Computed values

r²SCAN predicts that InPdRuZr in F-43m, No. 216 has an In 5s orbital occupancy per atom of 1.1, an In 5s-band center vs. EF (occupied states) of -6.69 eV, an In 5p orbital occupancy per atom of 2.3 and an In 5p-band center vs. EF (occupied states) of -3.41 eV.

r2SCAN+rVV10 gives CsI6NaSn2 in R3, No. 146 a Cs 5p orbital occupancy per atom of 6.0, a mean energy of the filled cesium 5p states measured from the valence band edge of -8.64 eV, a Sn 5s orbital occupancy per atom of 1.9, a mean energy of the filled tin 5s states measured from the valence band edge of -6.13 eV, a Sn 5p orbital occupancy per atom of 1.7 and an I 5p orbital occupancy per atom of 5.4.

r²SCAN predicts that MnSi2WY in I-4m2, No. 119 has a Si 3p orbital occupancy per atom of 3.1 and a Si 3p-band center vs. EF (occupied states) of -3.56 eV.

r²SCAN gives F6InKZn in P-31c, No. 163 an In 5p orbital occupancy per atom of 0.5, a mean energy of the filled indium 5p states measured from the valence band edge of -2.93 eV, a F 2p orbital occupancy per atom of 5.7 and a mean energy of the filled fluorine 2p states measured from the valence band edge of -1.99 eV.

r²SCAN gives AlAu6Bi in P4/mmm, No. 123 an Au 5d orbital occupancy per atom of 9.7, an Au 5d-band center vs. EF (occupied states) of -4.71 eV, an Al 3p orbital occupancy per atom of 2.3, an Al 3p-band center vs. EF (occupied states) of -4.55 eV, a Bi 6s orbital occupancy per atom of 2.0 and a Bi 6s-band center vs. EF (occupied states) of -11.12 eV.

r2SCAN+U gives O5UW in P222_1, No. 17 an O 2p orbital occupancy per atom of 4.7 and a mean energy of the filled oxygen 2p states measured from the valence band edge of -4.58 eV.

r2SCAN+rVV10 gives Ba2BiSbSe5 in Cmc2_1, No. 36 a Ba 5p orbital occupancy per atom of 6.0, a Ba 5p-band center vs. EF (occupied states) of -13.75 eV, a Bi 6s orbital occupancy per atom of 2.0, a Bi 6s-band center vs. EF (occupied states) of -11.44 eV, a Bi 6p orbital occupancy per atom of 2.3 and a Sb 5s orbital occupancy per atom of 1.9.

r2SCAN+rVV10 gives TiSbSe4 in C2/m a Ti 3d orbital occupancy per atom of 2.6, a Ti 3d-band center vs. EF (occupied states) of -2.47 eV, a Sb 5s orbital occupancy per atom of 1.7, a Sb 5s-band center vs. EF (occupied states) of -9.39 eV, a Sb 5p orbital occupancy per atom of 2.5 and a Se 4p orbital occupancy per atom of 4.5.

r2SCAN+rVV10 predicts that Cl3F10K3Sn5 in Cmcm, No. 63 has a Cl 3p orbital occupancy per atom of 5.5, a mean energy of the filled chlorine 3p states measured from the valence band edge of -2.12 eV, a F 2p orbital occupancy per atom of 5.6 and a mean energy of the filled fluorine 2p states measured from the valence band edge of -4.33 eV.

r2SCAN+rVV10 predicts that Ba2CuRhSb2 in P-6m2, No. 187 has a Ba 5p orbital occupancy per atom of 6.0, a Ba 5p-band center vs. EF (occupied states) of -13.51 eV, a Rh 4d orbital occupancy per atom of 8.6, a Rh 4d-band center vs. EF (occupied states) of -1.83 eV, a Cu 3d orbital occupancy per atom of 9.8 and a Cu 3d-band center vs. EF (occupied states) of -2.76 eV.

r2SCAN+rVV10 gives Cl6LiScSr in P-31c, No. 163 a Sc 3d orbital occupancy per atom of 1.5, a Cl 3p orbital occupancy per atom of 5.6 and a mean energy of the filled chlorine 3p states measured from the valence band edge of -1.22 eV.

r2SCAN+U predicts that CaIO2Pu in P2_1/m, No. 11 has an I 5p orbital occupancy per atom of 5.4 and a mean energy of the filled iodine 5p states measured from the valence band edge of -3.61 eV.

r²SCAN predicts that Ag3Ga8Y3 in Immm, No. 71 has a Ga 4p orbital occupancy per atom of 2.3 and a Ga 4p-band center vs. EF (occupied states) of -3.76 eV.

r²SCAN gives Ir2LaZn5 in Immm, No. 71 a Zn 3d orbital occupancy per atom of 10 and a Zn 3d-band center vs. EF (occupied states) of -7.31 eV.

r²SCAN gives Bi10Mo3O24 in C2, No. 5 an O 2p orbital occupancy per atom of 4.9 and a mean energy of the filled oxygen 2p states measured from the valence band edge of -2.52 eV.

r²SCAN predicts that Be2Hf2Tl in Cmmm, No. 65 has a Hf 5d orbital occupancy per atom of 2.9, a Hf 5d-band center vs. EF (occupied states) of -1.81 eV, a Tl 6s orbital occupancy per atom of 1.1, a Tl 6s-band center vs. EF (occupied states) of -7.36 eV, a Tl 6p orbital occupancy per atom of 2.2 and a Tl 6p-band center vs. EF (occupied states) of -2.63 eV.